At the HSE06 hybrid DFT level, As on C's site next to Mg on C's site in C [Fd-3m] (charge 0, spin 1/2, about C3v symmetry) shows a summed spin population Σρ(As) of 0.25 electrons, a summed spin population Σρ(C) of 0.71 electrons and a summed spin population Σρ(Mg) of 0.04 electrons.
At the DD-PBE0 on HSE06 geometries level, Zn at the Ga position adjacent to a vacant As site in GaAs (charge +1, spin 1/2, about Cs symmetry) (remark: this charge is never the stable one) shows a summed spin population Σρ(As) of 0.27 electrons, a summed spin population Σρ(Ga) of 0.68 electrons and a summed spin population Σρ(Zn) of 0.05 electrons.
At the HSE06 hybrid DFT level, As at the Si position adjacent to S at the O position in α-quartz SiO2 [P3221] (charge 0, spin 1/2, about C1 symmetry) shows a summed spin population Σρ(As) of 0.28 electrons, a summed spin population Σρ(O) of 0.27 electrons, a summed spin population Σρ(S) of 0.44 electrons and a summed spin population Σρ(Si) of 0.01 electrons.